Computed values

Q: What does RPBE//rev-vdW-DF2 give for the reaction CH3CH(CH3)OH* → CH3CH(CH2)OH* + H* on Rh(111) precovered with 1.9 (MeCp) per nm² (1.57 nm² cell) (remark: it binds differently on the clean surface; the clean surface's cell may differ in width)?
A: The transition-state energy relative to that on the clean surface, both referenced to the gas phase is 0.53 eV.

Q: What does optB88-vdW//rev-vdW-DF2 give for the elementary step Si3H8* → SiH3SiH2SiH2* + H* on the Si termination of tetragonal MoSi2(112) at 6.5 nm⁻² Br precoverage (A = 1.24 nm²) (remark: the same calculation in rev-vdW-DF2 missed its lab check on clean surfaces' barriers; the layer has a lower arrangement that the search missed; the surface itself rearranges; the layer rearranges into a higher form than its reference, and a lower one may exist; it binds differently on the clean surface)?
A: The transition-state energy relative to that on the clean surface, both referenced to the gas phase is 0.82 eV.

Q: What does RPBE//rev-vdW-DF2 give for the elementary step H2O2* → OOH* + H* on PF3-covered Mo(110) with 3.6 preadsorbed PF3 per nm² (A = 1.12 nm²) (remark: only an estimate, as no saddle converged; a reactant or product has no intact minimum; the clean surface's value is doubtful)?
A: The transition-state energy relative to that on the clean surface, both referenced to the gas phase is 0.03 eV.

Q: What does optB88-vdW//rev-vdW-DF2 give for the reaction SiH4* → SiH3* + H* on Ru/Si-terminated CsCl-type RuSi(110) precovered with 8.2 Cl per nm² (0.97 nm² cell) (remark: the same calculation in rev-vdW-DF2 missed its lab check on clean surfaces' barriers; the layer has a lower arrangement that the search missed; the surface itself rearranges; the layer rearranges into a higher form than its reference, and a lower one may exist; the search may have missed a lower arrangement of the layer)?
A: The transition-state energy relative to that on the clean surface, both referenced to the gas phase is 0.62 eV.

Q: What does optB88-vdW//rev-vdW-DF2 give for the elementary step CH3CH2I* → CH2CH2I* + H* on C2H5-covered Ru(0001) with 4.9 preadsorbed C2H5 per nm² (A = 1.02 nm²) (remark: the same calculation in rev-vdW-DF2 missed its lab check on clean surfaces' barriers; the layer has a lower arrangement that the search missed; the barrier may be too high, as the path starts above the reactants' lowest state; the search may have missed a lower arrangement of the layer; the clean surface's value is doubtful)?
A: The transition-state energy relative to that on the clean surface, both referenced to the gas phase is 1.50 eV.

Task: estimate the optB88-vdW//rev-vdW-DF2 result for the reaction Ir(acac)3* → Ir(acac)2* + acac* on Ir(111) precovered with 3.7 CO per nm² (1.61 nm² cell, acac: acetylacetonate) (remark: the same calculation in rev-vdW-DF2 missed its lab check on clean surfaces' barriers; the clean surface was searched harder than the layer; DFT didn't follow the whole path; the clean surface's value is doubtful).
Answer: transition-state energy relative to that on the clean surface, both referenced to the gas phase 0.56 eV

Task: estimate the r2SCAN+rVV10//rev-vdW-DF2 result for the reaction Al(C2H5)3* → Al(C2H5)2* + C2H5* on Al-terminated γ-TiAl(110) precovered with 8.8 CH3 per nm² (A = 1.37 nm²) (remark: the same calculation in rev-vdW-DF2 missed its lab check on clean surfaces' barriers; the layer has a lower arrangement that the search missed; the surface itself rearranges; the search may have missed a lower arrangement of the layer; may include a further rebuilding of the surface; the layer is metastable; the slab's lower magnetic state isn't used; it binds differently on the clean surface).
Answer: transition-state energy relative to that on the clean surface, both referenced to the gas phase 1.57 eV

Task: estimate the r2SCAN+rVV10//rev-vdW-DF2 result for the reaction SiH2Cl2* → SiHCl2* + H* on Si-terminated Mo3Si(110) precovered with 7.4 Br per nm² (1.35 nm² cell) (remark: the same calculation in rev-vdW-DF2 missed its lab check on clean surfaces' barriers; the saddle has no imaginary mode on a rigid slab; the layer rearranges into a higher form than its reference, and a lower one may exist; it binds differently on the clean surface).
Answer: transition-state energy relative to that on the clean surface, both referenced to the gas phase 2.25 eV